| crystal | system | theory | remark | result |
|---|---|---|---|---|
| bare Ru(0001) | reaction [C4H7O2]* + Hf(NMe2)4 → NMe2* + [C4H7O2]Hf(NMe2)3* (Hf(NMe2)4 = tetrakis(dimethylamido)hafnium) at a full inhibitor layer of butanoic acid (bound by nPrCOOH → C4H7O2* + ½ H2; 6.3 per nm²), less one molecule per cell,, 1.57 nm² cell | r²SCAN+rVV10 | not checked against measurements; from a constrained structure, not a true saddle | transition-state level, with the zero of energy at the separated reactants 5.13 eV; barrier height measured from the adsorbed state 5.73 eV |
| amorphous SiO2 with 4.1 OH per nm² | reaction [C2H3O2]* + Hf(NEtMe)4 → NEtMe* + [C2H3O2]Hf(NEtMe)3 (Hf(NEtMe)4 = tetrakis(ethylmethylamido)hafnium) at a full inhibitor layer of acetic acid (bound by AcOH + OH* → C2H3O2* + H2O; 3.4 per nm²), 1.45 nm² cell | HSE06-D3(BJ)//r²SCAN+rVV10 | not checked against measurements; an unconfirmed saddle; one patch of a glass that a learned potential made; the slab has a lower form | transition-state level, with the zero of energy at the separated reactants -0.14 eV; barrier height measured from the adsorbed state 0.83 eV |
| amorphous Al2O3 surface with an OH density of 7.2 nm⁻² | reaction O-H* + MoCl5 → O-MoCl4* + HCl at a full inhibitor layer of benzenethiol (bound by PhSH + OH* → C6H5S* + H2O; 2.7 per nm²), slab cell with a surface area of 1.11 nm² | r²SCAN+rVV10 | not checked against measurements; from a constrained structure, not a true saddle; one patch of a glass that a learned potential made; the slab has a lower form | transition-state level, with the zero of energy at the separated reactants -0.10 eV; barrier height measured from the adsorbed state 1.58 eV; increase in TS energy caused by the inhibitor, relative to the uninhibited surface, each at its best site 1.21 eV |
| amorphous Si3N4 with 4.3 NH2 and 4.3 NH per nm² | reaction Ru(C6H6)(chd) → Ru(C6H6)* + chd (Ru(C6H6)(chd) = (benzene)(1,3-cyclohexadiene)ruthenium) at a full inhibitor layer of acetylacetone (enol) (bound by Hacac + NH2* → C5H7O2* + NH3; 3.4 per nm²), 1.16 nm² cell | r²SCAN+rVV10 | not checked against measurements; a structure isn't fully relaxed; from a constrained structure, not a true saddle; its edge-sharing tetrahedra may be unusually reactive; one patch of a glass that a learned potential made; other bonds change too; the slab has a lower form | transition-state level, with the zero of energy at the separated reactants 6.62 eV; barrier height measured from the adsorbed state 7.24 eV; increase in TS energy caused by the inhibitor, relative to the uninhibited surface, each at its best site 4.80 eV |
| amorphous HfO2 with 6.7 OH per nm², carrying the product of O-H* + RuCp2 → O-Ru(C5H5)* + CpH | reaction Ru(C5H5)* + H2 → RuH(C5H5)* + H* (with that H on an atom that held the fragment), 1.19 nm² cell | r²SCAN+rVV10 | not checked against measurements; one patch of a glass that a learned potential made | transition-state level, with the zero of energy at the separated reactants 0.50 eV; ΔE_rxn (separated reactants → adsorbed products) 0.47 eV |
| bare (110) face of tungsten | reaction [C5H7O2]* + Hf(NMe2)4 → NMe2* + [C5H7O2]Hf(NMe2)3* (Hf(NMe2)4 = tetrakis(dimethylamido)hafnium) at a full inhibitor layer of acetylacetone (enol) (bound by Hacac → C5H7O2* + ½ H2; 2.7 per nm²), slab cell with a surface area of 1.48 nm² | rev-vdW-DF2//r²SCAN+rVV10 | not checked against measurements; from a constrained structure, not a true saddle | transition-state level, with the zero of energy at the separated reactants 2.59 eV; barrier height measured from the adsorbed state 3.23 eV |
| bare (110) face of molybdenum | reaction Mo(CO)6 → Mo(CO)5* + CO* at a full inhibitor layer of ethanethiol (bound by EtSH → C2H5S* + ½ H2; 5.9 per nm²), less one molecule per cell,, slab cell with a surface area of 1.54 nm² | optB88-vdW//r²SCAN+rVV10 | not checked against measurements; from a constrained structure, not a true saddle; the inhibitors move aside, over an unknown barrier; the top may be a constrained point on the way into the layer | transition-state level, with the zero of energy at the separated reactants 0.99 eV; increase in TS energy caused by the inhibitor, relative to the uninhibited surface, each at its best site 5.31 eV |